DFT results

According to r²SCAN+rVV10, an N atom (bonded to O, and to 2 Si and Co of the surface) of intact adsorbed NO on pristine CoSi₂(111) terminated by a complete Si–Co–Si triple layer (adsorbate coverage of 0.91 per nm²) has a N-O bond distance of 1.43 Å, a bond length between adsorbate N and surface Si of 1.91 Å, a bond length between adsorbate N and surface Co of 1.93 Å and a z − z(top heavy atom of the adsorbate-free surface) of 0.6 Å.